Computed values

At the r2SCAN level, La2Rh3Si5 (Ibam) (r2SCAN structure, axes c < a < b) shows a product of bulk resistivity and electron mean free path for current along a, with constant mean free path of 35.6 ×10⁻¹⁶ Ω m², a resistivity–mean free path product for transport along b, constant-λ approximation of 25.2 ×10⁻¹⁶ Ω m², a ρλ along the c axis at constant λ of 19.2 ×10⁻¹⁶ Ω m² and a product of bulk resistivity and electron mean free path ρ0λ (constant λ, conductivity averaged over directions) of 25.0 ×10⁻¹⁶ Ω m².

At the r2SCAN ΔSCF on r2SCAN+rVV10 geometries level, an O atom (bonded to C and Si; one of 2 alike) of intact adsorbed Si(OEt)4 on hydroxylated monoclinic HfO2(-111) surface (2.3 terminal OH/nm², 2.3 bridging OH/nm²) (coverage 0.76 per nm²) (remark: its lab check passed, but had no case like this) shows an O 1s core ionization energy (relative to the vacuum level of the surface with no adsorbate, calibrated using one experimental peak) of 536.36 eV, an O 1s relative binding energy (substrate line set to zero) of 1.15 eV, an initial-state term of ΔEB(O 1s) relative to the substrate line of -0.22 eV and a ΔBE_final(O 1s) vs. substrate peak of 1.37 eV.

According to HSE06, Ce on Al's site in wurtzite AlN (P63mc) (charge +1) has a smallest eigenvalue of the on-site force-constant matrix of Ce of 20.4 eV/Å², a Ce self-force constant in the principal direction of intermediate stiffness of 22.7 eV/Å² and a Ce self-force constant along the stiffest principal axis of 22.7 eV/Å².

At the ωB97X-D3(BJ) level, gaseous SnCl(NMe2)2⁻ (singlet, anion of: chlorobis(dimethylamido)tin) shows a zero-point energy EZP of 4.429 eV.

At the r2SCAN+rVV10 level, Cr/GaS monolayer with one upper-face S monovacancy (one Cr atom, no substrate) (where it lands from below) shows a net atomic charge of Cr from Bader analysis of 0.86 e, a Hirshfeld magnetic moment of Cr of 4.52 μB, a total spin moment M_tot of 4 μB and a minimum Cr–S separation of 2.47 Å.

According to PBEsol, Y-doped anatase TiO2 with 2 Y substituting for Ti and 1 oxygen vacancy per 8 formula units (lowest arrangement found, stress-free, space group P1, the ideal anatase cell's axes a ≤ b, single domain at 0 K and fixed strain) (remark: the same calculation in r2SCAN+rVV10 missed its lab check; the anatase cell is probably only metastable; the anatase cell is partly reconstructed) has an εr along b between E = −1 and +1 MV/cm of 24.8, a change in b-axis polarization from 0 to 1 MV/cm, for the stiffer sign of the field of 1.94 μC/cm², a stored energy density ∫E dP from 0 to 1 MV/cm along b, on the stiffer side of the P–E curve of 0.95 J/cm³, a b-axis polarization induced by a 1 MV/cm field of the softer polarity of 2.28 μC/cm² and an energy-storage density W at E = 1 MV/cm (E ∥ b, softer polarity) of 1.19 J/cm³.

At the r2SCAN molecular dynamics level, one impact of a neutral 25 eV He atom on clean W(100) surface (incident along the normal, on a line that passes 1.65 Å from W at the top and 1.80 Å from W at the top, slab at 0 K, depths below the host's highest atom, negative above it) (remark: one trajectory, not a mean) shows an Ek(projectile) at t = 12.5 fs of 3.08 eV, an Ek(projectile) at t = 13.8 fs of 10.94 eV, an Ek(projectile) at t = 21.7 fs of 15.65 eV, an Ek(projectile) at t = 28.2 fs of 18.80 eV, an Ek(projectile) at t = 32.4 fs of 21.70 eV and an Ek(projectile) at t = 38.4 fs of 22.13 eV.

According to transition-state theory on optB88-vdW//r2SCAN+rVV10, the reaction MoO2Cl2 → MoOCl2* + O* at a full inhibitor layer of 3-hexyne (bound by hexyne → C6H9* + ½ H2; 3.2 per nm²), less one molecule per cell, on bare Ru(0001) (1.57 nm² cell, gas at 10 Pa) (remark: not checked against measurements; from a constrained structure, not a true saddle; the product can fall back, so it assumes a further step that takes 1 s; with estimated vibrations) has a log10 of the net rate per site in s⁻¹ at 250 °C, for this reaction in the absence of competing ones of -4.2, a log10 of the net rate per site in s⁻¹ at 400 °C, for this reaction in the absence of competing ones of -6.3 and a log10 of the net rate per site in s⁻¹ at 550 °C, for this reaction in the absence of competing ones of -7.6.

At the B3LYP-D4/C-PCM level, the aqueous cleavage of the Hf-O bond of Hf(OH)3-OAl(OH)2(H2O) (a cluster model of doped or mixed HfO2) by HF (3 further explicit waters, etchant at 1 mol/L, a path on which the metal first binds the new group) (remark: this method missed its lab check; the metal has fewer neighbors than in many solids, so may react far more easily than its film; the metal may hold too few waters; ωB97M-V's barriers on metals are below measured ones; forms with a further bridge, which can be much lower, were left out) shows a rise in G at 25 °C evaluated between the same two points as the ωB97M-V barrier of 54.4 kJ mol⁻¹.

According to PBEsol, N interstitial at the Σ3 (111)[1-10] symmetric tilt grain boundary in CsCl-type IrAl (one solute atom per 0.62 nm²) (remark: not checked against measurements) has a ground-state-site segregation energy from an interstitial site in bulk IrAl (negative if energetically favourable) of -2.35 eV.

According to PBEsol on HSE06 geometries, Fe replacing Si (FeSi) in beta-Si3N4 (charge -2, spin 2, about Cs symmetry, nucleus: N with 2 Si at 1.65 Å and 1 Fe at 1.95 Å, 1.95 Å from the atom with the most spin) has a ¹⁴N Fermi contact hyperfine constant of 3.02 MHz, a ¹⁴N anisotropic hyperfine constant b (A∥ = a + 2b) of 0.68 MHz, a ¹⁴N quadrupole coupling constant e²qQ/h of 1.03 MHz and a N↑ − N↓ in the atom's Voronoi cell of 0.114 electrons.

According to PBEsol on HSE06 geometries, the N-Si pair (NO–SiIn) in bixbyite In2O3 (charge +3, spin 1/2, on the In site with 6 O at a mean 2.19 Å, about C1 symmetry, nucleus: In with 5 O at 2.09 to 2.31 Å, 3.56 Å from the atom with the most spin) (remark: the isotropic part lacks core polarization) has a Fermi contact hyperfine parameter a of ¹¹⁵In of -35.2 MHz and an axial hyperfine parameter b for indium-115 (with A∥ = a + 2b) of -0.24 MHz.

According to r2SCAN on HSE06 geometries, a H interstitial (H_i) in rutile TiO2 (charge 0, spin 1/2, about C1 symmetry, nucleus: O with 3 Ti at 1.88 to 2.02 Å, 2.02 Å from the atom with the most spin) (remark: the sign means little, as η is near 1) has a ¹⁷O quadrupolar coupling constant CQ of 1.18 MHz.

At the transition-state theory on ωB97M-V//r2SCAN+rVV10 with a CCSD(T) cluster correction level, the etch step (*Si)2SiF2 + HF(g) + NH3(g) → (*Si)SiF3 + *SiH + NH3(g) (HF breaking the Si-Si back bond, with NH3 as the proton's relay; once the site has reacted with 1 HF) on Si(111) with a full layer of H, one on each top Si atom (1.15 nm² cell) (remark: r2SCAN+rVV10 missed its lab check on barriers) shows a decadic logarithm of the reaction rate constant in s⁻¹ for an intermediate passing over the barrier at 25 °C of 3.3, a decadic logarithm of the reaction rate constant in s⁻¹ for an intermediate passing over the barrier at 250 °C of 7.6 and a decadic logarithm of the reaction rate constant in s⁻¹ for an intermediate passing over the barrier at 600 °C of 10.0.

At the rev-vdW-DF2 level, the transfer of N(CH3)2 from adsorbed Al(N(CH3)2)Cl to the Al-terminated RuAl(100) surface leaving adsorbed AlCl (remark: this method puts whole depositions too far uphill) shows a reaction energy with each species adsorbed separately of 0.72 eV.

According to r2SCAN, an In atom (neighbours O at 2.08, 2.09, 2.11, 2.12 and 2.25 Å; nearest metal Ga at 3.12 Å; 4.31 Å from the defect) at an O vacancy (charge +1; the missing O was bonded to 1 In, 2 Ga and 1 Zn; nearest metals In at 1.8 Å, Ga at 2.1 Å, Zn at 2.1 Å, Ga at 2.2 Å and In at 3.8 Å) in amorphous 3:1:2 indium-gallium-zinc oxide (remark: a learned potential made the glass; it may ionize in a larger cell; this form is never the stable one in HSE06) has a s-like net spin within the atom's PAW radius of 0.004 electrons, an on-site p spin magnetisation within the PAW radius of 0.001 electrons and a d contribution to the atomic spin moment inside the PAW sphere of 0.000 electrons.

According to HSE06, wurtzite AlN alloyed with Ga and Y at 16.7% and 16.7% of the cation sites, respectively (stress-free, one quasi-random Al32Ga8Y8N48 cell) (remark: this method missed its lab check) has a calculated band-gap energy (counting any defect levels) of 4.2 eV.

At the ωB97M-V/SMD//B3LYP-D4 with 12 explicit outer waters level, the aqueous equilibrium [SiO2(OH)2]²⁻ + HF ⇌ [SiO2F(OH)]²⁻ + H2O (remark: not checked against measurements, and ωB97M-V/SMD's mean absolute error on binding constants is 1.8 log units) shows a decimal logarithm of the equilibrium constant K at 25 °C of 5.2 and a standard Gibbs free energy of reaction at 25 °C of -29.4 kJ mol⁻¹.

At the r2SCAN ΔSCF on r2SCAN+rVV10 geometries level, a surface O atom (bonded to Ga and In, and to Zr of the adsorbate; 0.4 Å below the adsorbate-free surface's top heavy atom) beside reacted Zr(NMe2)4 (turned into C8H25N4Zr (with H from the slab, on Ga and O)) on a-InGaZnO4 with OH coverage of 6.9 nm⁻² (coverage 0.86 per nm²) (remark: its lab check passed, but had no case like this; one small patch, and a learned potential made the glass; the surface is metastable, as it has a lower form; other products may be lower) shows an O 1s core ionization energy (relative to the vacuum level of the surface with no adsorbate, calibrated using one experimental peak) of 534.50 eV, an O 1s relative binding energy (substrate line set to zero) of -0.04 eV, an initial-state term of ΔEB(O 1s) relative to the substrate line of -0.17 eV and a ΔBE_final(O 1s) vs. substrate peak of 0.13 eV.

According to HSE06-D3(BJ)//r2SCAN+rVV10, the reaction H* + H* → H2(g) (recombinative desorption) at two neighbouring atoms of a step's edge (Si-H and Si-H) on H-covered 4H-SiC(000-1) with bilayer steps (2.62 nm² cell) (remark: not checked against measurements) has a reaction energy to the adsorbed products, before desorption of 3.25 eV.

At the PBEsol + a Boltzmann size-effect model level, hexagonal Li5Ni3N3 (P-62m, No. 189) (averaged over orientations, single crystal with fully diffuse surfaces) (remark: not checked against measurements; its bulk resistivity comes from a calculation that missed its lab check) shows a 295 K resistivity of a square nanowire, 5 nm × 5 nm cross-section of 430 uOhm cm, a 295 K resistivity of a square nanowire, 10 nm × 10 nm cross-section of 229 uOhm cm, a 295 K resistivity of a square nanowire, 20 nm × 20 nm cross-section of 128 uOhm cm and a 295 K resistivity of a square nanowire, 50 nm × 50 nm cross-section of 69.0 uOhm cm.

At the PBEsol + a Boltzmann-Landauer line model level, a polycrystalline NiAl (CsCl structure) interconnect line with a 1 nm insulating liner (trench twice as deep as wide, 295 K, diffuse walls, grain length three times the conductor's width) (remark: not checked against measurements; some of the line model's inputs missed their lab checks; the grain boundaries' resistance may not be converged; the grain boundaries' resistance may depend on the cell) shows a R/L (w_trench = 12 nm) of 589 Ω/μm.

At the PBE0-D3(BJ) level, gaseous ScI (remark: a ground state's spin is unsure) shows a r(Sc-I) between the central atom and the ligand of 2.637 Å, an intrinsic atomic orbital (IAO) charge of the central Sc atom of 0.42 e and a net Bader charge on the Sc center of 0.68 e.

At the r2SCAN level, an O atom (bonded to 2 Ga and 2 Zn; to 1 In, 2 Ga and 1 Zn without the defect; 1.84 Å from the defect) at an O vacancy holding one H (charge -1; as H on metal; the missing O was bonded to 1 In, 2 Ga and 1 Zn; nearest metals Zn at 1.5 Å, Ga at 1.8 Å, Ga at 2.1 Å, Zn at 2.6 Å and In at 3.6 Å) in amorphous 2:3:1 indium-gallium-zinc oxide (remark: not checked against measurements; a learned potential made the glass; metals trap two of the electrons, and in HSE06 such forms are almost never as stable as charge +1; without the cell's charged background, about 0.2 eV higher per unit of positive charge; with the core hole its sign may differ) shows an O 1s XPS binding energy shift (initial-state approximation) referenced to the mean of all O sites in the defect-free film of 0.10 eV and an initial-state contribution to the O 1s binding energy shift, referenced to the same atom with no defect present of 0.01 eV.

According to r2SCAN+rVV10, the removal of one surface atom as AlF(g) on F-adsorbed Al(100) (θ = 25.1 F/nm², initially adsorbate-free surface) (1.27 nm² cell) (remark: not checked against measurements; a rebuilt layer, which a real surface needn't reach; an upper bound) has a removal energy at the easiest site found, with any ligands taken from the surface of 4.66 eV.

According to HSE06-D3(BJ)//r2SCAN+rVV10, a neutral Sb atom on Si's site in clean Si(001)-2×1 covered by a two-atomic-layer Ge overlayer (2.36 nm² cell) (remark: r2SCAN+rVV10 missed its lab check; includes a rearrangement of the surface; its electronic state is in doubt; may include the trapping of the dopant's carrier) has a ΔE_seg (L9 → L3, sub-dimer-row site), <0 favourable of -0.45 eV.

According to B2GP-PLYP-D3(BJ)//ωB97X-D3(BJ), the reaction ZrCl(OH)3(g) + e⁻ → ZrCl(OH)2(g) + OH⁻(g) (remark: not checked against measurements) has a thermodynamic threshold (T = 0 K) of 3.67 eV.

At the HSE06 level, nitrogen incorporated in place of oxygen in an amorphous In-Ga-O network (In-to-Ga ratio of 3 to 1) (mean over sites) (remark: a learned potential made the glass; not checked against measurements, and a related check on crystals missed) shows a transition level ε(+1/-1) measured from the VBM of 1.81 eV.

At the optB88-vdW//rev-vdW-DF2 level, the reaction Rh(CH2CHCHCH2)Cp(g) + 1/4 CH3CH2OH(g) → Rh(s) + CpH(g) + CH2CHCHCH2(g) + 1/4 CH2CO(g) (remark: this method missed its lab check, putting depositions too far uphill) shows an E_elec(products) − E_elec(reactants) of 0.31 eV, a Gibbs free energy of reaction at 200 °C and 1 bar partial pressure of each gas of -0.65 eV, a Gibbs free energy of reaction at 300 °C and 1 bar partial pressure of each gas of -0.84 eV and a Gibbs free energy of reaction at 400 °C and 1 bar partial pressure of each gas of -1.02 eV.

At the PBEsol level, cubic Ir (Fm-3m, No. 225) (in uniaxial strain normal to (110), lateral lattice held) shows a σ_true at 1.2% tensile strain of 8.29 GPa, a σ_true at 3% tensile strain of 18.8 GPa, a σ_true at 6% tensile strain of 32.0 GPa and a σ_true at 9% tensile strain of 40.8 GPa.

According to rev-vdW-DF2, aluminum cluster (n = 5) on a bare InP(110) substrate (lowest form found, unreacted with the surface) (remark: the same calculation in r2SCAN+rVV10 missed its lab check; may include a change of the surface itself; rests on an intact structure that is metastable against reacting with the surface; the flat form isn't level) has an energy gain per atom on clustering of isolated adatoms (positive if clustering is favourable) of 0.41 eV, a detachment energy of one atom to an isolated adatom of 0.51 eV, an excess energy per atom relative to the bulk metal of 0.49 eV, a mean adsorption energy per atom relative to free atoms (positive = exothermic) of 2.86 eV and a fragmentation energy into adsorbed clusters of 3 and 2 atoms of 0.93 eV.

At the PBE0-D3(BJ)//ωB97X-D3(BJ) level, the gas-phase dissociation SnHBr → SnBr + H (remark: not checked against measurements) shows a bond dissociation energy D_0 of 2.40 eV.